| Compound | System | Theory | Remark | Result |
|---|---|---|---|---|
| clean InN(0001)-2×2 with In adatoms | reaction SiH2Cl2(g) → SiH2Cl* + Cl* (dissociative adsorption; SiH2Cl goes to the In adatom and Cl to the In rest atom) at an adatom and the nearest rest atom (bare In and bare In), 1.30 nm² cell | r2SCAN+rVV10 | not checked against measurements | adsorption energy before reaction (negative if bound) -0.59 eV |
| hydroxylated monoclinic ZrO2(-111), with 2.3 terminal OH, 2.3 bridging OH and 2.3 H2O per nm² | reaction O-H* + ZrCp(NMe2)3 → O-Zr(C5H5)(NMe2)2* + HNMe2 (first ligand exchange), 1.33 nm² cell | r2SCAN+rVV10 | not checked against measurements | adsorption energy before reaction (negative if bound) -1.10 eV; reaction energy (from the separated reactants to the separated products) -1.64 eV; reaction energy (from the separated reactants to the separated products, at the best site found) -1.69 eV; reaction energy (from the separated reactants to the adsorbed products, before desorption) -1.35 eV |
| clean GaAs(001) with the c(4×4)β reconstruction | reaction Sb(CH3)3(g) → Sb(CH3)2* + CH3* (dissociative adsorption) at the two atoms of one dimer (bare As and bare As), dimer at the centre of its block, simulation cell of 1.28 nm² | r2SCAN+rVV10 | not checked against measurements | adsorption energy before reaction (negative if bound) -0.51 eV; reaction energy (from the separated reactants to the product, at the best site found) -0.82 eV |
| Si(100)-(2×1), with one Cl on each dimer atom | etch step Cl(g) → Cl (on its neighbour Si), with none of the surface's bonds parted (the first reaction of Cl• near the Si-Si back bond of (*O)(*Si)(*SiCl)SiCl; O inserted in one of its back bonds), 1.18 nm² cell | HSE06-D3(BJ)//r2SCAN+rVV10 | not checked against measurements; without the halogen atom's spin-orbit coupling | adsorption energy before reaction (negative if bound) -0.21 eV |
| β-Si3N4(0001) with 6.0 NH2 and 6.0 NH per nm² | reaction N-SiH2(NH2)* + NH3 → N-SiH(NH2)2* + H2 (co-reactant's ligand exchange; following N-H* + SiH2(NEt2)2 → N-SiH2(NEt2)* + HNEt2 and then N-SiH2(NEt2)* + NH3 → N-SiH2(NH2)* + HNEt2; the grafted Si is bonded to one NH of the surface), 1.50 nm² cell | RPBE//r2SCAN+rVV10 | not checked against measurements | adsorption energy before reaction (negative if bound) -0.04 eV; reaction energy (from the separated reactants to the separated products) -0.27 eV; reaction energy (from the separated reactants to the separated products, at the best site found) -0.27 eV; reaction energy (from the separated reactants to the adsorbed products, before desorption) -0.26 eV; desorption energy of the gaseous product -0.01 eV |
| β-ZrF4(-111) | ligand transfer F* + Hhfac → hfac* + HF, which hands hfac to a top Zr atom (originally bonded to 6 F), 1.80 nm² cell | r2SCAN+rVV10 | not checked against measurements | adsorption energy before reaction (negative if bound) -1.06 eV; reaction energy (from the separated reactants to the separated products) -0.15 eV; reaction energy (from the separated reactants to the adsorbed products, before desorption) -0.32 eV; desorption energy of the gaseous product 0.17 eV |
| hydrogen-passivated germanium (110) surface outside the reaction site | reaction Ga(C2H5)3(g) → Ga(C2H5)2* + C2H5* (dissociative adsorption) at two bonded surface atoms (bare Ge and bare Ge), 1.36 nm² slab cell | RPBE//r2SCAN+rVV10 | not checked against measurements | adsorption energy before reaction (negative if bound) 0.29 eV; reaction energy (from the separated reactants to the product) -0.66 eV |
| unpassivated Cu(111) surface | reaction Ta(NMe2)5 → Ta(NMe2)4* + NMe2* (dissociative adsorption), 0.88 nm² slab cell | rev-vdW-DF2//r2SCAN+rVV10 | not checked against measurements | adsorption energy before reaction (negative if bound) -1.02 eV; reaction energy (from the separated reactants to the product) -0.35 eV |
| Cl-terminated Si0.5Ge0.5(100)-(2×1) with one Cl per dimer atom | etch step (*Ge)GeCl3 + H(g) → *Ge• + GeHCl3(g) (H• breaking the last Ge-Ge back bond; once the site has reacted with 2 Cl2), at a site with one Ge that starts bonded to Cl at 2.17, Cl at 2.17, Cl at 2.19 and Ge at 2.57 Å, whose 2.57 Å bond breaks, 1.22 nm² cell | r2SCAN+rVV10 | not checked against measurements; includes the strain of a crowded layer; one random arrangement of the alloy | adsorption energy before reaction (negative if bound) -0.06 eV |
| α-cristobalite SiO2(101) with 4.9 single Si-OH groups per nm² | reaction O-GaEt2* + O3 → O-GaEt(CH2CH2-OOOH)* (oxidant's insertion; following O-H* + GaEt3 → O-GaEt2* + C2H6; the grafted Ga is bonded to one O and one OH of the surface), 1.63 nm² slab cell | ωB97M-V//r2SCAN+rVV10 | not checked against measurements; an electron probably moves on adsorption; the surface has already gained unpaired spins | adsorption energy before reaction (negative if bound) -0.74 eV |
| clean AlAs(110) slab | reaction Zn(C2H5)2(g) → ZnC2H5* + C2H5* (dissociative adsorption; ZnC2H5 goes to the As atom and C2H5 to the Al atom) at two bonded surface atoms (bare Al and bare As), periodic cell with a 1.36 nm² cross section | RPBE//r2SCAN+rVV10 | not checked against measurements | adsorption energy before reaction (negative if bound) 0.28 eV; reaction energy (from the separated reactants to the product) -0.66 eV |
| SnF4(001) | ligand transfer F* + AlCl(CH3)2 → Cl* + AlF(CH3)2, which hands Cl to a top Sn atom (originally bonded to 6 F), lateral cell area of 1.65 nm² | rev-vdW-DF2//r2SCAN+rVV10 | not checked against measurements | adsorption energy before reaction (negative if bound) -1.59 eV; reaction energy (from the separated reactants to the separated products) -0.57 eV; reaction energy (from the separated reactants to the adsorbed products, before desorption) -1.57 eV; desorption energy of the gaseous product 1.00 eV |